Simulation summary

At the HSE06 (relaxed in HSE06) level, the Cl_O defect in a-In-Ga-Zn-O with a cation ratio of In:Ga:Zn = 3:2:1 (parent site O, CN = 3: Zn 2.01 Å, In 2.04 Å, In 2.10 Å, Fermi level: CBM, references: ½Cl$_{2}$, ½O$_{2}$) (remark: a learned potential made the glass; not checked against measurements; one site in one model) shows a formation energy (charge +1) of 1.02 eV.
At the rev-vdW-DF2 level, the Mo(NH)I$_{2}$ adsorbate on the mixed molybdenum/nitrogen termination of beta-Mo$_{2}$N(001) (remark: this method missed its lab check; the program warned about an electronic state; some starts fell apart, so it may be short-lived) shows a formation energy (against Mo(s), HI(g), NH3(g) and H2(g)) of -3.99 eV.
At the HSE06 (relaxed in HSE06) level, a peroxide O-O bond arising from self-trapping of holes (net charge +2) in low-density InGaZnO$_{4}$ glass (ρ = 5.24 g·cm⁻³) (in the few-Å vicinity of a VBM O atom, initially threefold coordinated (Zn 1.83 Å, Zn 1.90 Å, In 2.11 Å), electron chemical potential at the CBM, w.r.t. the pristine film) (remark: a learned potential made the glass; not checked against measurements, and a related check on crystals missed; one site in one model) shows a formation energy (charge +2) of 4.31 eV.
According to RPBE//rev-vdW-DF2, Ru(cyclo[C(CHCH3)CHCHCHCH]) adsorbed on Ru(10-11) (remark: the same calculation in rev-vdW-DF2 missed its lab check) has a formation energy (against Ru(s), CH4(g) and H2(g)) of 7.86 eV.
At the PBEsol level, the Mo vacancy on bcc Mo(110) (in a larger cell of 126 sites, ideal cut) (remark: not checked against measurements) shows a formation energy (against the bulk) of 1.55 eV.
According to HSE06, interstitial Cl in amorphous Ga-Zn oxide (Ga:Zn = 1:2) (at a site where it rests at charge -1 as a chloride ion, with Cl bonded to Ga at 2.44 Å, Zn at 2.77 Å, Fermi level at the conduction band minimum, against ½Cl2) (remark: a learned potential made the glass; not checked against measurements; one site in one model) has a formation energy (charge -1) of -1.35 eV.
At the optB88-vdW//rev-vdW-DF2 level, SiH$_{2}$OC(CF$_{3}$)(CHC(CF$_{3}$)(O)) adsorbed on the Ir (211) facet (remark: the same calculation in rev-vdW-DF2 missed its lab check; a pose with a barely broken bond is lower; some starts fell apart, so it may be short-lived) shows a formation energy (against H2O(g), CH4(g), SiH4(g), HF(g) and H2(g)) of 5.58 eV.
At the HISS level, O vacancy near the amorphous SiO$_{2}$/amorphous InGaZnO$_{4}$ interface (1.2 Å deep in amorphous InGaZnO$_{4}$ measured from interface 2, site bonded to 3 In atoms, Fermi level at its own VBM, O$_{2}$ molecules as reservoir) (remark: one site in one model; not checked against measurements) shows a formation energy (charge +1) of 1.24 eV and a formation energy (charge 0) of 3.54 eV.
According to RPBE//rev-vdW-DF2, CHC(O)CHC(C)O adsorbed on the Rh(211) surface (remark: the same calculation in rev-vdW-DF2 missed its lab check) has a formation energy (against CH4(g), H2O(g) and H2(g)) of 8.39 eV.
According to optB88-vdW//rev-vdW-DF2, adsorbed Al(CH$_{2}$CHCH$_{2}$)(N(CH$_{3}$)$_{2}$) on CoAl(110) with Al/Co termination (remark: the same calculation in rev-vdW-DF2 missed its lab check) has a formation energy (against Al(s), CH4(g), NH3(g) and H2(g)) of 2.13 eV.
According to r2SCAN+rVV10//rev-vdW-DF2, CN adsorbed on N-terminated ε-TaN(10-11) (remark: the same calculation in rev-vdW-DF2 missed its lab check) has a formation energy (against CH4(g), NH3(g) and H2(g)) of 1.01 eV.
At the optB88-vdW//rev-vdW-DF2 level, SiIN(C(CH$_{3}$)(NCH(CH$_{3}$)$_{2}$))(CH(CH$_{3}$)$_{2}$) adsorbed on the mixed Ni/Si termination of NiSi(111) (remark: the same calculation in rev-vdW-DF2 missed its lab check; the surface itself rearranges) shows a formation energy (against CH4(g), NH3(g), SiH4(g), HI(g) and H2(g)) of 3.34 eV.
At the DD-PBE0 level, F on O's site in amorphous In-Ga oxide (In:Ga = 1:1) (at an O site originally bonded to Ga at 1.83 Å, In at 2.09 Å, In at 2.10 Å, Fermi level at the conduction band minimum, against ½F2 and ½O2) (remark: a learned potential made the glass; not checked against measurements; one site in one model; the ion has left its site, so it's more like an interstitial near a neutral vacancy) shows a formation energy (charge -1) of 0.37 eV.
At the HSE06 (relaxed in HSE06) level, interstitial F in a non-crystalline In-Ga-Zn mixed oxide (In:Ga:Zn = 1:3:6 by moles of metal) (site occupied as fluoride at defect charge -1, F shared by two Zn cations 1.98 and 1.98 Å away, electron chemical potential at the CBM, ½F$_{2}$ reference state) (remark: a learned potential made the glass; not checked against measurements; one site in one model) shows a formation energy (charge -1) of -3.27 eV.
According to DD-PBE0, an interstitial O2 molecule in amorphous In-Ga-Zn oxide (In:Ga:Zn = 2:1:1) (at a site beside a void where it rests at charge 0 as a triplet O2 molecule, with O bonded to In at 2.61 Å, and O bonded to Zn at 2.30 Å, Fermi level at the conduction band minimum, against O2 gas) (remark: a learned potential made the glass; not checked against measurements, and a related check on crystals missed; without dispersion; one site in one model) has a formation energy (charge 0) of 1.62 eV.
At the RPBE//rev-vdW-DF2 level, N(CH$_{3}$)$_{2}$ on Co/Si-terminated CoSi(100) (remark: the same calculation in rev-vdW-DF2 missed its lab check) shows a formation energy (against CH4(g), NH3(g) and H2(g)) of 1.93 eV.
At the rev-vdW-DF2 level, AlBrI3 adsorbed on Al-terminated Al3Ta(110) (remark: this method missed its lab check; a bond is so stretched that an adsorbate may be little more than its pieces; some starts fell apart, so it may be short-lived) shows a formation energy (against Al(s), HBr(g), HI(g) and H2(g)) of -6.49 eV.
According to HISS, a missing Si atom near the interface of SiO$_{2}$ with Si(001) (model 3) (at a depth of 4.8 Å in the Si from interface 2, site bound to 4 Si, Fermi energy at the Si valence band edge, Si as reference state) (remark: one site in one model; a nearby site is lower; a lower state of another sort isn't counted; the defect moves or rebonds away from this site; the carrier is trapped on other atoms nearby; not converged with the cell's size; not checked against measurements) has a formation energy (charge -2) of 6.18 eV.
According to r²SCAN, a Si monovacancy in the vicinity of the Si$_{0.75}$Ge$_{0.25}$(001)/SiO$_{2}$ interface with Si$_{0.75}$Ge$_{0.25}$ biaxially strained to the Si lattice parameter (3.3 Å into the Si0.75Ge0.25 from interface 2, at a site bonded to 1 Ge + 3 Si, Fermi level at the VBM of Si0.75Ge0.25, against Si) (remark: one site in one model; the defect moves or rebonds away from this site; not checked against measurements) has a formation energy (charge -1) of 2.73 eV.
At the rev-vdW-DF2 level, CH$_{3}$CCHC on Co/Si-terminated CoSi$_{2}$(110) (remark: this method missed its lab check) shows a formation energy (against CH4(g) and H2(g)) of 4.17 eV.
According to rev-vdW-DF2, PO(ads) on Al$_{3}$Ti(110) with Al termination (remark: this method missed its lab check) has a formation energy (against H2O(g), PH3(g) and H2(g)) of -1.19 eV.
At the HISS level, interstitial O near the Si$_{4}$O$_{5}$N$_{2}$/Si(001) interface (0.8 Å into the Si from interface 2, bonded to 2 Si at charge 0, Fermi level at the VBM of Si, against O2 molecules) (remark: one site in one model; not checked against measurements) shows a formation energy (charge 0) of -4.25 eV.
At the HISS level, a single H2O inserted into amorphous In-Ga-Zn oxide (2:1:3 cation ratio) as an intact molecule or an OH pair (at a site beside a void where it rests at charge 0 as two hydroxyls, with O bonded to Zn at 2.01 Å, In at 2.18 Å, In at 2.30 Å, and O bonded to Zn at 1.92 Å, In at 2.13 Å, Fermi level at the conduction band minimum, against water vapour) (remark: a learned potential made the glass; not checked against measurements, and a related check on crystals missed; without dispersion; one site in one model) shows a formation energy (charge 0) of -1.02 eV.
At the r2SCAN+rVV10//rev-vdW-DF2 level, Ru(dmbd) adsorbed on Ru/Si-terminated CsCl-type RuSi(110) (dmbd: 2,3-dimethylbutadiene) (remark: the same calculation in rev-vdW-DF2 missed its lab check) shows a formation energy (against Ru(s), CH4(g) and H2(g)) of 5.48 eV.
According to optB88-vdW//rev-vdW-DF2, SiHBr adsorbed on Si-terminated tetragonal WSi2(112) (remark: the same calculation in rev-vdW-DF2 missed its lab check; the surface itself rearranges) has a formation energy (against SiH4(g), HBr(g) and H2(g)) of -1.56 eV.
According to r2SCAN+rVV10//rev-vdW-DF2, CCCHCHCC on Al/Ni-terminated NiAl(110) (remark: the same calculation in rev-vdW-DF2 missed its lab check) has a formation energy (against CH4(g) and H2(g)) of 9.65 eV.
At the optB88-vdW//rev-vdW-DF2 level, cyclo-[CH(SiCl)CHCHCHCH] on Si-terminated NiSi$_{2}$(111) (remark: the same calculation in rev-vdW-DF2 missed its lab check) shows a formation energy (against HCl(g), SiH4(g), CH4(g) and H2(g)) of 3.94 eV.
According to RPBE//rev-vdW-DF2, the cyclo[C(CHCH)CHCHCHCH] surface species on nickel (111) (remark: the same calculation in rev-vdW-DF2 missed its lab check) has a formation energy (against CH4(g) and H2(g)) of 9.14 eV.
According to r2SCAN+rVV10//rev-vdW-DF2, CH3N(CH2)CH2 adsorbed on Al/Sc-terminated Al3Sc(111) (remark: the same calculation in rev-vdW-DF2 missed its lab check) has a formation energy (against CH4(g), NH3(g) and H2(g)) of 2.67 eV.
According to optB88-vdW//rev-vdW-DF2, CNH adsorbed on the Si-terminated TiSi(210) surface (b < c < a) (remark: the same calculation in rev-vdW-DF2 missed its lab check) has a formation energy (against CH4(g), NH3(g) and H2(g)) of 1.71 eV.
According to optB88-vdW//rev-vdW-DF2, SiHCH$_{3}$ on Si-terminated tetragonal MoSi$_{2}$(112) (remark: the same calculation in rev-vdW-DF2 missed its lab check) has a formation energy (against CH4(g), SiH4(g) and H2(g)) of -0.38 eV.